Calculated properties

Calculations on the neutral point defect Pd_Cu (site 1 of 4) in trigonal Cu₈PdSc₃ [P3m1] (cell size N_atoms = 36) with hybrid DFT (HSE06) yield a near-Fermi-level density of states (DOS, window half-width ≈ 0.4 eV) of 0.462 states/eV per atom.
With DFT (PBEsol), we obtain for tetragonal Mo₅TiN₆ [I4/mmm] an average volume per atom of 11.2 Å³/atom.
Calculations on the (110) surface of Mn2CoSn [F-43m] (6.3 Å film) with optPBE-vdW (remark: doubtful: it includes the strain energy of another functional's geometry) yield a surface energy of 1.58 J/m².
With optPBE-vdW, we obtain for a (0001) thin film of Ni₂Fe₇ (≈7-Å-thick layer, film plane {111} in the underlying cubic frame, outermost Fe exchanged for Ru) a work function of 4.53 eV.
Calculations on a vanadium-on-Mo substitution (8-fold site) in rhombohedral Co₇Mo₂WNb₃ [R3m] (1/8 substitution) with DFT (r2SCAN) (remark: doubtful: it includes the strain energy of another functional's geometry) yield a substitutional energy of -0.30 eV.
With DFT (r2SCAN), we obtain for the (001) surface plane of orthorhombic Mo₅Nb₆Ge [Immm] (20.3 Å thick film) a ⟨dNN⟩ of 2.735 Å, a distance between the top and bottom atomic planes of the slab of 18.14 Å and a shortest interatomic contact of 2.634 Å.
Calculations on a neutral In vacancy (site 5 of 6) in In6PAs4Sb [P3m1] (36-atom cell, from the pure elements) with GAM (remark: doubtful: it includes the strain energy of another functional's geometry) yield an E_form of 0.78 eV.
Calculations on monoclinic VScP₂O₈ [C2/m] with revPBE0 yield a largest atomic spin magnetic moment of 1.879 μB.
With hybrid DFT (HSE06), we obtain for a (100) thin film of PtCo₂Fe (approximately 7 Å thick, with Ru on the outermost Fe sites) a computed bandgap energy of 0.00 eV.
Calculations on the (110) surface plane of tetragonal GaPdNb [I4mm] (6.1 Å thick film) with DFT (PBEsol) yield a near-Fermi-level density of states (DOS, window half-width ≈ 0.2 eV) of 0.592 states/eV per atom.
Calculations on the (100) surface of Fe5Ir [Cmmm] (6.1 Å film) with DFT (PBEsol) yield a surface energy of 2.78 J/m².
With revTPSS, we obtain for the neutral point defect V_N (site 4 of 6) in trigonal Al₂Ga₃InN₆ [P3m1] (vs. pure elements, 36 atoms/cell) (remark: doubtful: it includes the strain energy of another functional's geometry) an E_form of 3.69 eV.
With HISS, we obtain for orthorhombic CuPd₃Fe [Cmcm] a near-Fermi-level density of states (DOS, window half-width ≈ 0.2 eV) of 0.238 states/eV per atom, a spin polarisation in the vicinity of the Fermi level of -22.88 % and a largest atomic spin magnetic moment of 3.631 μB.
Calculations on AgBiF4 [P4/mmm] with DFT (PBEsol) yield a bulk modulus B of 80 GPa.
Calculations on the point defect Zr_Hf in tetragonal Pd₉NbHf₂ [P4/mmm] (1/4 substitution) with OFR2 yield a near-Fermi-level density of states (DOS, window half-width ≈ 0.4 eV) of 0.792 states/eV per atom.
With hybrid DFT (HSE06), we obtain for the neutral point defect V_In (site 7 of 8) in trigonal In₈N₅As₃ [P3m1] (vs. pure elements, 48 atoms/cell) (remark: doubtful: it includes the strain energy of another functional's geometry) an E_form of 4.16 eV.